Calculations on vacancy-mediated migration of Y in TiSi2 (Cmcm) (on the Ti site, paired with a V_Ti, axes a < c < b) with DFT-r2SCAN (remark: not checked against measurements) yield a binding energy of the solute–vacancy pair (positive values mean binding) of 0.10 eV.

With B3LYP-D4/C-PCM, we obtain for the aqueous oxidation of the Si-Si bond of Si(OH)3-SiH2SiH3 (a cluster model of silicon) by HO2⁻ (3 further explicit waters, etchant at 1 mol/L, multistep oxidation) (remark: this method missed its lab check) a G(top) − G(bottom) at 25 °C for the two points that set the ωB97M-V barrier of 43.1 kJ mol⁻¹.

With HSE06 on r2SCAN geometries, we obtain for wurtzite CdSe (P6₃mc) in which Al replaces 6.25% of the Cd atoms, a dopant density of 1.1×10²¹ cm⁻³ (periodic impurity array (q = 0), undoped r2SCAN+rVV10 latt. params., w/o SOC) (remark: not checked against measurements) a Fermi level position above the CBM (pristine host, same electron density, compensating jellium) of 1.591 eV.

Calculations on the gas-phase silylation NbI5 + SiHCl3 → Nb(SiCl3)I4 + HI with transition-state theory with Eckart tunneling on PW6B95-D3(BJ)//ωB97X-D3(BJ) (remark: not checked against measurements) yield a log10 k at 100 °C (high-pressure limit, k in cm³ molecule⁻¹ s⁻¹) of -28.3, a log10 k at 200 °C (high-pressure limit, k in cm³ molecule⁻¹ s⁻¹) of -25.7, a log10 k at 300 °C (high-pressure limit, k in cm³ molecule⁻¹ s⁻¹) of -24.1 and a log10 k at 400 °C (high-pressure limit, k in cm³ molecule⁻¹ s⁻¹) of -22.9.

With r2SCAN+rVV10, we obtain for the GaN (0001) face bearing NH3 on one in four first-layer Ga atoms and NH2 on all the others, once Cl has displaced 8.6 NH2/nm² (surface area of 1.05 nm² per cell) (remark: the polar slab has an unscreened field) a broken backbonds per supercell of 0.

With ωB97M-V/SMD//B3LYP-D4, we obtain for the intermediate in the aqueous cleavage of the Si-O bond of Si(OSiH3)3-OSiH3 (a cluster model of SiO2) by HO2⁻ (keeping its O-O bond) (3 further explicit waters, etchant at 1 mol/L, associative path; at this point: adduct) a Wiberg index of the scissile Si–O bond to the leaving group of 0.67, an IAO atomic charge at the Si centre of 1.84 e and an intrinsic atomic orbital (IAO) charge of the departing oxygen of -1.01 e.

Calculations on the reaction F* + H* → HF(g) (recombinative desorption) at facing atoms of two dimer rows (Ge-F and Ge-H) on otherwise unpassivated Si(001)-(2×1) (A = 2.36 nm² per surface cell) with r2SCAN+rVV10 (remark: a state with two lone dangling bonds may have a lower, spin-polarized form) yield a zero-point vibrational energy (ZPVE) correction to the reaction energy for forming the separated products of -0.02 eV.

Calculations on the reaction O-H* + Ni(dmamp)2 → O-Ni(dmamp)* + Hdmamp (first ligand exchange; dmamp = 1-dimethylamino-2-methyl-2-propoxo) on hydroxylated α-cristobalite SiO2(101) with 4.9 single silanols per nm² (A = 1.63 nm² per surface cell) with transition-state theory on ωB97M-V//r2SCAN+rVV10 (remark: r2SCAN+rVV10 missed its lab check on barriers; a higher saddle may lie on the way; a lower path may exist; a spin crossing wasn't calculated; the products lie above the transition state) yield a lg(k/s⁻¹), adsorbed state → TS, at 100 °C of 9.3, a lg(k/s⁻¹), adsorbed state → TS, at 200 °C of 10.1, a lg(k/s⁻¹), adsorbed state → TS, at 300 °C of 10.6 and a lg(k/s⁻¹), adsorbed state → TS, at 400 °C of 11.0.